Calculated properties

Within r2SCAN+rVV10, C24H28B2N16O2Sr [P-1] is found to have a volume of 10.4 Å3/atom.

Within DFT-r2SCAN, LiTbGe [P-62m] is found to have a volume of 20.5 Å3/atom.